{"formula": "KAgTeCl6", "sg": "P312", "xc": "r2SCAN+rVV10", "hole effective mass in the ab plane [mₑ]": 7.8, "hole effective mass along [001] [mₑ]": 8.4}
{"formula": "Sc₃ZrPd₂", "sg": "P4/mmm, No. 123", "xc": "r2SCAN", "atomic volume [Å3/atom]": 19.8}